formula  space group  case  measured  method  remark  result
GeSi2N4  Pm  In substituting for Si (site 3 of 4), 1 in 8  -  GGA-PBE  doubtful: the moment doesn't fit the electron count, so bands are partly filled on this k-mesh  total spin moment per cell 0.667 Bohr magnetons; maximum local spin moment 0.228 Bohr magnetons
BiHg$_2$K$_2$Sb  #187  point defect Hg$_\text{Bi}^{0}$, 24-atom simulation cell, with respect to the elemental phases  -  PBE+D4  doubtful: it includes the strain energy of another functional's geometry  energy of formation 0.11 eV
Ga$_2$TiZn  #123  point defect Mg$_\text{Zn}$, 1 of 8 replaced  -  LDA  -  electronic DOS in a window of about ±0.4 eV centered on the Fermi energy 0.352 states/eV per atom
hcp Ru  P63/mmc  (0001) surface, 8.6 Å film  work function 5.52 eV (single crystal, (0001) face, photoemission)  GGA-PBE  -  vacuum work function 4.97 eV